DFT results

We ran r²SCAN+rVV10 on Bi_5 cluster adsorbed on Ir(111) (most stable three-dimensional or standing geometry) and found that its shortest Bi-Bi distance within the cluster is 3.17 Å, its shortest distance to a surface Ir atom is 2.68 Å, its net Bader charge on the cluster is 1.81 e, its net Hirshfeld spin moment on the cluster is 0.0 μB and its adhesion energy against the free cluster frozen in this shape (positive if bound) is 10.49 eV.